First-principles data

Formula	Symmetry	System	Method	Remark	E<sub>surf</sub> [J/m^2]
Rh<sub>5</sub>Ni<sub>4</sub>(001) surface	No. 139	7.3 Å thick film	HSE	doubtful: it includes the strain energy of another functional's geometry	2.0
Nb<sub>5</sub>S<sub>2</sub>(110) surface	No. 139	4.7 Å thick film	r²SCAN	-	1.6
Rb<sub>2</sub>RhF<sub>6</sub>(11-20) surface	No. 164	5.9 Å thick film	r²SCAN+D3(BJ)	doubtful: it includes the strain energy of another functional's geometry	0.4
K2ZrF6	C2/c	(110) surface, 11.3 Å film	GGA-PBEsol	-	0.3